First-principles data

Formula & Symmetry & Case & Functional & Remark & Result \\
\hline
Ca$_{3}$CrReSe$_{7}$ & No. 107 & - & DFT-PBE & - & density of states within about 0.4 eV of the Fermi energy 0.538 states/eV per atom; spin polarization near the Fermi level 12.01 %; largest single-site spin moment (m$_{max}$) 3.239 μ_B \\
Ca$_{4}$Mg$_{7}$Zn & No. 38 & -1% biaxial strain in the (001) plane & DFT-PBEsol & - & density of states within about 0.4 eV of the Fermi energy 0.652 states/eV per atom; average in-plane stress (tensile positive) -0.725 GPa \\
Nb3W3Co6Ag & Cm & +6.75% shear strain between [010] and [001] & r2SCAN+SOC & - & density of states within about 0.4 eV of the Fermi energy 1.020 states/eV per atom \\
HfWSiGeO8 & Imm2 & - & DFT-PBEsol & doubtful & density of states within about 0.4 eV of the Fermi energy 0.233 states/eV per atom \\
Al & I4/mmm & - & DFT-PBE & - & density of states within about 0.4 eV of the Fermi energy 0.392 states/eV per atom \\
MnRuCo$_{2}$Pt$_{2}$Ni$_{2}$ & No. 123 & - & DFT (r2SCAN) & - & density of states within about 0.4 eV of the Fermi energy 0.752 states/eV per atom; spin polarization near the Fermi level -18.53 %; largest single-site spin moment (m$_{max}$) 3.684 μ_B \\
Ta$_{2}$NbCo$_{9}$ & No. 123 & at 15 GPa & DFT (r2SCAN) & - & density of states within about 0.4 eV of the Fermi energy 0.896 states/eV per atom \\
ZrTi$_{2}$N$_{3}$ & No. 63 & - & MS2 & - & density of states within about 0.4 eV of the Fermi energy 0.392 states/eV per atom \\